{"compound": "self-diffusion along the boundary of an hcp Ru (10-13)[1-210] symmetric tilt bicrystal", "method": "RPBE", "remark": "the same calculation in r2SCAN missed its lab check", "formation energy of the Ru vacancy [eV]": 1.87, "formation energy of the Ru self-interstitial [eV]": 4.11}